* O6 Pb1 Ta2 (space group #62): r²SCAN B0 135 GPa